DFT results

A Zn atom (bonded to 4 O; to 3 O without the defect; 3.80 Å from the defect) at an O vacancy holding two H (charge 0; as two H on metals; the missing O was bonded to 1 In, 1 Ga and 1 Zn; nearest metals Ga at 1.7 Å, Zn at 1.8 Å, In at 2.7 Å, Zn at 2.8 Å and In at 3.5 Å) in InGaZnO₄ in a low-density amorphous state at 5.24 g/cm³ was studied in LAK on r²SCAN geometries (remark: such values missed their lab check; a learned potential made the glass), where its electric quadrupole interaction constant C_Q(⁶⁷Zn) equals 24.6 MHz.